Computed values

Task: estimate the HSE12 result for monoclinic C8H18N2O4 (C2/m, No. 12).
Answer: calculated E_g (direct) 7.452 eV

Q: What does CAM-B3LYP give for triclinic C16H11ClO (P1, No. 1) (+1% (001) biaxial strain)?
A: The calculated E_g (direct) is 5.799 eV.

Task: estimate the LDA result for hexagonal La3CuSnS7 (P6_3, No. 173).
Answer: calculated E_g (direct) 1.885 eV

Q: What does PBEsol give for trigonal Zn2SnPbW2O12 (P-3, No. 147) (in the unit cell of Zn2SnGeW2O12)?
A: The calculated E_g (direct) is 1.955 eV.

Task: estimate the DSH result for C4H8N2O2Se (P-1) (-1.5% uniaxial strain along [010]).
Answer: calculated E_g (direct) 5.109 eV

Task: estimate the GW (G0W0 from r2SCAN) result for rhombohedral Pb4STe3 (R-3m, No. 166) (-3% (0001) biaxial strain).
Answer: calculated E_g (direct) 0.723 eV

Q: What does PBEsol give for tetragonal GaO (gallium(II) oxide) (P4_12_12, No. 92)?
A: The calculated E_g (direct) is 3.637 eV.

Task: estimate the AM05 result for orthorhombic YSc2AlN4 (Pmmm, No. 47).
Answer: calculated E_g (direct) 0.281 eV